First-principles data

Ti on Ga's site near the interface of amorphous HfO2 on amorphous InGa3Zn2O8, 0.5 Å into the amorphous InGa3Zn2O8 from interface 2, at a site bonded to 4 O
functional: TASK
remark: one site in one model; shallow levels aren't counted; includes a wider rearrangement of the stack
only stable charge state within the gap of amorphous InGa3Zn2O8: 1 e

interstitial Ga near the interface of amorphous Al2O3 on amorphous InGa3Zn2O8, 6.7 Å into the amorphous InGa3Zn2O8 from interface 1, bonded to 5 O at charge +3
functional: TASK
remark: one site in one model; shallow levels aren't counted; includes a wider rearrangement of the stack; the defect moves or rebonds away from this site
only stable charge state within the gap of amorphous InGa3Zn2O8: 3 e